DFT results

Crystal, Case, Method, Remark, ⁸⁹Y Fermi contact coupling a_iso [MHz], A_dip(⁸⁹Y) (A∥ = A_iso + 2A_dip) [MHz]
cubic Y2O3, "N_O–Ca_Y pair, charge +2, spin 1, on the Y site with 6 O at a mean 2.28 Å, about C1 symmetry, nucleus: Y with 6 O at 2.16 to 2.63 Å, 3.4 Å from the atom with the most spin", DD-PBE0 on HSE06 geometries, the isotropic part lacks core polarization, -2.35, -0.57